{"formula": "α-cristobalite SiO2(101) with 4.9 single silanols per nm²", "case": "band of the O-H stretch of hydrogen-bonded OH bonded to Si (one mode per cell) at the reacting site before the step O-HfCl(OH)2* + H2O → O-Hf(OH)3* + HCl (earlier: HfCl4 binds at O-H and loses Cl as HCl, then H2O replaces the grafted group's Cl with OH, releasing HCl (twice)), 1.6 nm² cell", "xc": "PBEsol", "remark": "not checked against measurements", "IR intensity per cell with the field normal to the surface [km/mol]": 230}